Calculated properties

## orthorhombic CsRbCd₃Te₄ (Ima2, #46)
r2SCAN+rVV10 results
crystallographic density D_x: 5.31 g/cm^3
energy relative to the most stable decomposition products: 3 meV/atom
atomisation energy per atom: 2.58 eV/atom